Simulation summary

RbDyMgTe3 [Cmcm] by r2SCAN+rVV10 (remark: 4f levels left out) => E_above_hull 9 meV atom⁻¹, mass density 5.16 g/cm³, ΔHf (incl. SOC) -1.420 eV atom⁻¹
Ca2CrN3 [C2/c] by r2SCAN meta-GGA => E_above_hull 39 meV atom⁻¹, energy of cohesion 4.79 eV atom⁻¹, mass density 3.55 g/cm³